DFT results

Ti4Ni7In4 (P-43m)
functional: r2SCAN
heat of formation: -0.3 eV atom⁻¹

YbMgS2 (R-3m)
functional: r2SCAN
heat of formation: -2.0 eV atom⁻¹